DFT results

With rev-vdW-DF2, we obtain for the reaction Al(dmap)Cl* → Al(dmap)* + Cl* on Al-terminated NiAl(100) (dmap: 1-dimethylamino-2-propoxide) an Al–Cl distance in the transition state, breaking bond of 3.56 angstrom, a modulus of the imaginary harmonic frequency of the transition structure on a rigid slab of 47 cm-1 and a zero-point energy contribution to the forward activation barrier of -0.01 eV.

Calculations on the loss of one Cl atom from adsorbed AlH(CH₃)₂Cl to the Al/Ru-terminated RuAl(110) surface, leaving AlH(CH₃)₂* and Cl* with rev-vdW-DF2 (remark: the saddle is mainly another motion than the bond's breaking; further bonds break past the saddle) yield an Al–Cl distance in the transition state, breaking bond of 2.71 angstrom, a modulus of the imaginary harmonic frequency of the transition structure on a rigid slab of 370 cm-1, a net Bader charge on the adsorbate in the activated complex of -0.47 e and a zero-point energy contribution to the forward activation barrier of -0.03 eV.